Simulation summary

loss of one O atom from adsorbed CCO to the Mo(321) surface, leaving C2* and O*
functional: harmonic transition-state theory on r2SCAN+rVV10//rev-vdW-DF2
remark: the same calculation in rev-vdW-DF2 missed its lab check on barriers
log10 of the forward rate constant in s⁻¹ (200 °C): 10.0
log10 of the forward rate constant in s⁻¹ (300 °C): 10.5
log10 of the forward rate constant in s⁻¹ (400 °C): 10.9
log10 of the backward rate constant in s⁻¹ (300 °C, per site at unit coverages): -5.4

surface reaction Ru(C2H5)* + H* = Ru* + C2H6* on the (10-11) facet of Ru
functional: harmonic transition-state theory on RPBE//rev-vdW-DF2
remark: the saddle is only one stage's, and another may be higher; DFT didn't follow the whole path
log10 of the forward rate constant in s⁻¹ (200 °C, per site at unit coverages): 3.0
log10 of the forward rate constant in s⁻¹ (300 °C, per site at unit coverages): 4.8
log10 of the forward rate constant in s⁻¹ (400 °C, per site at unit coverages): 6.1
log10 of the backward rate constant in s⁻¹ (300 °C, per site at unit coverages): 10.4

splitting of Rh(CH3)F5* into co-products RhF5* and CH3* on the (111) face of rhodium
functional: harmonic transition-state theory on rev-vdW-DF2
remark: this method missed its lab check on barriers; a much lower path may exist
log10 of the forward rate constant in s⁻¹ (200 °C): -1.7
log10 of the forward rate constant in s⁻¹ (300 °C): 0.6
log10 of the forward rate constant in s⁻¹ (400 °C): 2.3
log10 of the backward rate constant in s⁻¹ (300 °C, per site at unit coverages): -4.1